Calculated properties

At the r2SCAN+rVV10 level, Pca21 Y:HfO2 (6.25% Y on the cation sublattice, 1.56% compensating V_O on the O sublattice, dopants filling adjacent (001) cation planes in sequence) (stress-free, Hf30Y2O63 cell, uniform polarization reversal through the tetragonal structure) shows a spontaneous polarisation along c, taken as half the switched charge of 49.6 μC/cm2, an average anion displacement during polarization switching, measured against the cations of 0.540 Å and a path-averaged effective charge of an anion of -1.95 e. At the HSE06 hybrid DFT level, N_B in h-boron nitride (space group P63/mmc) (at the measured lattice, charge +1, spin 1/2, about D3h symmetry) shows a total spin population on the B atoms of 0.09 electrons and a total spin population on the N atoms of 0.91 electrons. At the optB88-vdW//rev-vdW-DF2 level, the reaction BH3* + F* → BH2* + HF* on Mo(321) precovered with 10.8 F per nm² (1.11 nm² cell) (remark: the same calculation in rev-vdW-DF2 missed its lab check on clean surfaces' barriers) shows an E_a,rev (from separately adsorbed products) of 0.58 eV. According to HSE06 hybrid DFT, the Ti_In–Zn_In center in bixbyite indium oxide (charge +1, spin 1/2, on the In site with 6 O at a mean 2.19 Å and the In site with 6 O at a mean 2.19 Å, about C1 symmetry, nucleus: O with 3 In at 2.16 to 2.26 Å, with the most spin) (remark: a lower, rearranged state exists) has a smallest-magnitude principal value of the ¹⁷O hyperfine tensor of 75.0 MHz, an intermediate-magnitude principal value of the ¹⁷O hyperfine tensor of 75.5 MHz, an oxygen-17 hyperfine interaction tensor eigenvalue farthest from zero of -293 MHz and a core-polarization contribution to the ¹⁷O isotropic hyperfine coupling constant of 107 MHz.